First-principles data

TaS2H [R3m] | MACE-MPA-0+D3(BJ) (machine-learned potential) | isotropic shear modulus μ (Hill approximation) 31.83 GPa | VRH Young's modulus 79.45 GPa | elastic constant C11 214.9 GPa | elastic constant C12 54.46 GPa | elastic constant C13 2.08 GPa | elastic constant C33 52.34 GPa
intermetallic TaNb2W3 [Amm2] | PET-OMAD-S (machine-learned potential) | isotropic shear modulus μ (Hill approximation) 71.50 GPa | VRH Young's modulus 193.4 GPa | Poisson's ratio from the Hill-averaged bulk and shear moduli 0.352 | longitudinal wave velocity of the polycrystalline aggregate 4.520 km/s | polycrystalline transverse sound velocity 2.159 km/s | θ_D^el 283.6 K
Cs2KInCl4 [P2/m] | GGA-PBEsol | isotropic shear modulus μ (Hill approximation) 7.21 GPa | VRH Young's modulus 19.03 GPa | Γ-point frequency of the computational cell's topmost phonon branch 144.5 cm⁻¹ | Poisson's ratio from the Hill-averaged bulk and shear moduli 0.319 | longitudinal wave velocity of the polycrystalline aggregate 2.874 km/s | polycrystalline transverse sound velocity 1.482 km/s
intermetallic MgZnAl [F-43m] | PET-OMAD-S (machine-learned potential) | isotropic shear modulus μ (Hill approximation) 30.55 GPa | VRH Young's modulus 77.98 GPa | elastic constant C11 94.23 GPa | elastic constant C12 39.99 GPa | elastic constant C44 33.08 GPa | Poisson's ratio from the Hill-averaged bulk and shear moduli 0.276
Hg4BeSe2Te3 [Imm2] | PET-OMat-S (machine-learned potential) | isotropic shear modulus μ (Hill approximation) 15.83 GPa | VRH Young's modulus 42.06 GPa | Poisson's ratio from the Hill-averaged bulk and shear moduli 0.329 | longitudinal wave velocity of the polycrystalline aggregate 2.935 km/s | polycrystalline transverse sound velocity 1.483 km/s | θ_D^el 157.2 K
lutetium bismuth oxide LuBiO4 [P2/c] | PET-OMat-S+D3(BJ) (machine-learned potential) | isotropic shear modulus μ (Hill approximation) 45.88 GPa | VRH Young's modulus 123.3 GPa | Poisson's ratio from the Hill-averaged bulk and shear moduli 0.344 | longitudinal wave velocity of the polycrystalline aggregate 4.441 km/s | polycrystalline transverse sound velocity 2.165 km/s | θ_D^el 310.7 K
HfTiSi2O8 [I-4m2] | GGA-PBEsol | isotropic shear modulus μ (Hill approximation) 110.1 GPa | VRH Young's modulus 285.0 GPa | Γ-point frequency of the computational cell's topmost phonon branch 1055 cm⁻¹ | mixing energy relative to HfSiO4 and TiSiO4 in the I41/amd structure 15.77 meV atom⁻¹ | Poisson's ratio from the Hill-averaged bulk and shear moduli 0.295 | longitudinal wave velocity of the polycrystalline aggregate 8.248 km/s
rubidium sodium hydride RbNa2H3 [Immm] | MACE-MPA-0 (machine-learned potential) | isotropic shear modulus μ (Hill approximation) 11.81 GPa | VRH Young's modulus 29.04 GPa | Poisson's ratio from the Hill-averaged bulk and shear moduli 0.229 | longitudinal wave velocity of the polycrystalline aggregate 4.088 km/s | polycrystalline transverse sound velocity 2.422 km/s | θ_D^el 302.1 K
intermetallic Ta8Hg [I4/mmm] | PET-OMat-S (machine-learned potential) | isotropic shear modulus μ (Hill approximation) 54.07 GPa | VRH Young's modulus 147.4 GPa | elastic constant C11 223.1 GPa | elastic constant C12 164.3 GPa | elastic constant C13 153.4 GPa | elastic constant C33 223.1 GPa
rubidium cadmium phosphide RbCdP [P-6m2] | PET-OMAD-S (machine-learned potential) | isotropic shear modulus μ (Hill approximation) 17.66 GPa | VRH Young's modulus 44.24 GPa | elastic constant C11 83.07 GPa | elastic constant C12 33.47 GPa | elastic constant C13 7.40 GPa | elastic constant C33 37.45 GPa
Fe3Ti2Si [P-3m1] | PET-OMAD-S (machine-learned potential) | isotropic shear modulus μ (Hill approximation) 118.6 GPa | VRH Young's modulus 300.2 GPa | Γ-point frequency of the computational cell's topmost phonon branch 322.3 cm⁻¹ | mixing energy relative to FeSi and FeTi in the Pm-3m structure -146.1 meV atom⁻¹ | Poisson's ratio from the Hill-averaged bulk and shear moduli 0.266 | longitudinal wave velocity of the polycrystalline aggregate 7.302 km/s
Pt5Zn [C2/m] | MACE-MPA-0 (machine-learned potential) | isotropic shear modulus μ (Hill approximation) 62.54 GPa | VRH Young's modulus 172.0 GPa | Poisson's ratio from the Hill-averaged bulk and shear moduli 0.375 | longitudinal wave velocity of the polycrystalline aggregate 4.074 km/s | polycrystalline transverse sound velocity 1.823 km/s | θ_D^el 246.6 K